First-principles data

crystal	system	method	remark	result
gas-phase conversion of MoO2F2 to MoO2(SiCl3)F via silylation by Si2Cl6 with release of SiCl3F	-	CCSD(T)//ωB97X-D3(BJ)	not checked against measurements; a species has a lower, rearranged form	reaction enthalpy at 298 K -37.3 kJ/mol
protonolysis reaction PtF6 + CH3CH(CH3)OH → Pt(CH3CH(CH3)O)F5 + HF in the gas phase	-	PW6B95-D3(BJ)//ωB97X-D3(BJ)	the same calculation in ωB97M-V missed its lab check on transition metals' reaction enthalpies; a species has a lower, rearranged form; strong spin-orbit coupling is left out	reaction enthalpy at 298 K -160.4 kJ/mol
gas-phase conversion of CoCl2 to Co(CH3O)Cl via protonolysis by CH3OH with release of HCl	-	ωB97M-V//ωB97X-D3(BJ)	this method missed its lab check on transition metals' reaction enthalpies	reaction enthalpy at 298 K 60.5 kJ/mol; Gibbs energy of reaction at 100 °C and 1 bar 55.6 kJ/mol; Gibbs energy of reaction at 200 °C and 1 bar 54.4 kJ/mol; Gibbs energy of reaction at 300 °C and 1 bar 53.2 kJ/mol; Gibbs energy of reaction at 400 °C and 1 bar 52.0 kJ/mol
gas-phase ligand exchange TiCpCl3 + Zn(C2H5)2 → Ti(C2H5)CpCl2 + Zn(C2H5)Cl	-	PBE0-D3(BJ)//ωB97X-D3(BJ)	not checked against measurements	reaction enthalpy at 298 K -9.8 kJ/mol
metathesis reaction Al(C2H5)F2 + Zn(C2H5)2 → Al(C2H5)2F + Zn(C2H5)F in the gas phase	-	ωB97M-V//ωB97X-D3(BJ)	not checked against measurements	reaction enthalpy at 298 K 74.9 kJ/mol; Gibbs energy of reaction at 100 °C and 1 bar 75.5 kJ/mol; Gibbs energy of reaction at 200 °C and 1 bar 75.6 kJ/mol; Gibbs energy of reaction at 300 °C and 1 bar 75.7 kJ/mol; Gibbs energy of reaction at 400 °C and 1 bar 75.8 kJ/mol
gas-phase conversion of SiH2INH2 to SiH2(NH2)2 via protonolysis by NH3 with release of HI	-	PBE0-D3(BJ)//ωB97X-D3(BJ)	-	reaction enthalpy at 298 K 33.6 kJ/mol
gas-phase conversion of Ta(CH3)3Cl2 to Ta(CH3S)(CH3)3Cl via protonolysis by CH3SH with release of HCl	-	CCSD(T)//ωB97X-D3(BJ)	the same calculation in ωB97M-V missed its lab check on transition metals' reaction enthalpies	reaction enthalpy at 298 K 57.1 kJ/mol
gas-phase abstraction reaction of O atoms with AlH(CH3)2 to give AlH(CH2)(CH3) and OH	-	ωB97M-V//ωB97X-D3(BJ)	-	reaction enthalpy at 298 K -19.3 kJ/mol; Gibbs energy of reaction at 100 °C and 1 bar -26.9 kJ/mol; Gibbs energy of reaction at 200 °C and 1 bar -29.6 kJ/mol; Gibbs energy of reaction at 300 °C and 1 bar -32.4 kJ/mol; Gibbs energy of reaction at 400 °C and 1 bar -35.3 kJ/mol
gas-phase abstraction reaction of Ta(CH3O)5 with CH3 to give Ta(CH3O)4(HCHO) and CH4	-	r2SCAN-D4//ωB97X-D3(BJ)	the same calculation in ωB97M-V missed its lab check on transition metals' reaction enthalpies	reaction enthalpy at 298 K -50.2 kJ/mol
gas-phase abstraction reaction of YCl3 with SiCl3 to give YCl2 and SiCl4	-	PBE0-D3(BJ)//ωB97X-D3(BJ)	the same calculation in ωB97M-V missed its lab check on transition metals' reaction enthalpies	reaction enthalpy at 298 K 59.2 kJ/mol
gas-phase protolysis Ru(CH2CHCH2)2(cod) + N2H4 → Ru(CH2CHCH2)(NH2NH)(cod) + CH3CHCH2	cod: 1,5-cyclooctadiene	PW6B95-D3(BJ)//ωB97X-D3(BJ)	the same calculation in ωB97M-V missed its lab check on transition metals' reaction enthalpies	reaction enthalpy at 298 K 16.4 kJ/mol
the gas-phase protolysis SiH2I2 + (CH3)2NNH2 → SiHI2NHN(CH3)2 + H2	-	CCSD(T)//ωB97X-D3(BJ)	-	reaction enthalpy at 298 K -64.3 kJ/mol
gas-phase abstraction reaction of Ti(CH3)Cl3 with OH to give Ti(CH2)Cl3 and H2O	-	PW6B95-D3(BJ)//ωB97X-D3(BJ)	the same calculation in ωB97M-V missed its lab check on transition metals' reaction enthalpies	reaction enthalpy at 298 K -74.5 kJ/mol
metathesis reaction MoF5 + SiCl4 → MoClF4 + SiCl3F in the gas phase	-	ωB97M-V//ωB97X-D3(BJ)	not checked against measurements	reaction enthalpy at 298 K -52.0 kJ/mol; Gibbs energy of reaction at 100 °C and 1 bar -54.0 kJ/mol; Gibbs energy of reaction at 200 °C and 1 bar -54.8 kJ/mol; Gibbs energy of reaction at 300 °C and 1 bar -55.8 kJ/mol; Gibbs energy of reaction at 400 °C and 1 bar -56.8 kJ/mol
the gas-phase oxidative addition RhCp(CO) + HF → RhHCpF(CO)	-	PW6B95-D3(BJ)//ωB97X-D3(BJ)	the same calculation in ωB97M-V missed its lab check on transition metals' reaction enthalpies	reaction enthalpy at 298 K -59.2 kJ/mol
gas-phase abstraction Zr(N(CH3)2)4 + H → Zr(CH3NCH2)(N(CH3)2)3 + H2	-	r2SCAN-D4//ωB97X-D3(BJ)	the same calculation in ωB97M-V missed its lab check on transition metals' reaction enthalpies	reaction enthalpy at 298 K -77.2 kJ/mol